Formula & Space group & Case & Method & Remark & Result \\
\hline
trigonal tantalum hemicarbide & P-3m1, #164 & vacancy-mediated aluminum diffusion, on Ta's site, paired with a vacancy of Ta & r²SCAN & - & magnetic moment of Al (at the transition state) 0.0 μB; relaxation volume (at the transition state) -5.6 Å³; shortest Al-C distance (at the transition state) 2.10 Å \\
melt-quenched Ta3SiN2 film of about 10 Å thickness between two fcc Cu(111) crystals & - & mean of 3 small samples, listed from the bottom up, close-packed rows parallel, the two leads twinned & r²SCAN & this method missed its lab check; a learned potential made the glass & rigid work of separation (at the weakest rigid cut) 2.75 J/m²; relaxed work of separation (at the weakest rigid cut) 2.40 J/m² \\
β-silicon nitride & - & Vac_Si, net spin 1 μB at charge -1 and 0 μB at charge -2 & DD-r²SCAN & - & mass-weighted displacement ΔQ between the charge states (-1/-2) 1.43 amu^½ Å; largest displacement of an atom between the charge states (-1/-2) 0.24 Å \\
TiN(111), with a full layer of O in the places of the next N, after adsorbing 9.7 Cl per nm² & - & removal of one surface atom as Ti(g), 0.93 nm² cell & RPBE//r²SCAN+rVV10 & not checked against measurements; a rebuilt layer, which a real surface needn't reach; an upper bound & removal energy (at the easiest site found, with any ligands taken from the surface) 11.78 eV \\